Computed values

* Ba2CoGa (R3m), +1% uniaxial strain along [11-20]: r²SCAN+rVV10 (remark: doubtful) mean carrier speed at the Fermi energy 1.961 10⁵ m/s
* Sc3InBi2O4 (Amm2): SevenNet-0 (machine-learned potential) volume 19 Å^3/atom
* zircon-type HfSiO4, +1% biaxial strain in the (110) plane: HSE06+BSE binding energy of the first direct exciton 1.008 eV, lowest optically allowed excitonic transition energy 6.551 eV, refractive index at λ = 589 nm from the Bethe–Salpeter equation 2.016
* WSe3 (Im-3): r2SCAN (remark: without LO-TO splitting) highest phonon wavenumber at q = 0 (without LO–TO splitting) 273 cm^-1
* CH2N4 (P1): HSE06+D3(BJ) calculated minimum vertical band gap 7.174 eV
* Y3PdAg2 (P-3m1): PBEsol bulk modulus B0 83 GPa
* Pd3Cu2Ge (Cmmm): r2SCAN (remark: without LO-TO splitting) highest phonon wavenumber at q = 0 (without LO–TO splitting) 217 cm^-1
* SnCd4Se5 (I-4), +2% biaxial strain in the (001) plane: WC calculated minimum vertical band gap 1.368 eV
* Hg3Se2Te (P3m1): PBEsol lowest ω_opt(Γ) (< 0 if imaginary) 14.72 cm^-1
* InTaF6 (R-3m): CAM-B3LYP+SOC calculated minimum vertical band gap 7.911 eV
* Y4Cu3AgSn2 (Cm): r2SCAN density of electronic states g(E) within roughly 0.4 eV on either side of the Fermi level 0.620 states/eV per atom, maximum zone-centre vibrational frequency of the computational cell 195.6 cm^-1
* Ca3SiO (Imma), -3.6% uniaxial strain along [010], other dimensions held: r²SCAN+D4 strain-induced change in total energy 12.83 meV/atom, σ (uniaxial, tension positive) -5.758 GPa
* RuZnGaAl (F-43m): HSE06 volume 14 Å^3/atom
* PtPdNi2 (Cmmm): r2SCAN density of electronic states g(E) within roughly 0.4 eV on either side of the Fermi level 0.995 states/eV per atom, spin polarisation in the vicinity of the Fermi level -62.29 %, largest on-site spin moment 0.937 Bohr magnetons
* BaCaPI (R3m): r2SCAN (remark: without LO-TO splitting) highest phonon wavenumber at q = 0 (without LO–TO splitting) 236 cm^-1
* B2NAs (P-4m2), +0.8% uniaxial strain along [001]: HSE06 volume 9 Å^3/atom